DFT results

Crystal; Case; Theory; Remark; Infrared intensity (per cell, field normal to the surface) [km/mol]
α-cristobalite SiO2(101) with 4.9 single silanols per nm²; "band of the O-H stretch of weakly hydrogen-bonded OH bonded to Si (the higher in wavenumber of 2 such; one mode per cell) at the reacting site before the step O-HfI3* + NH3 → O-HfI2(NH2)* + HI (earlier: HfI4 binds at O-H and loses I as HI), 1.6 nm² cell"; rev-vdW-DF2; not checked against measurements; 1.7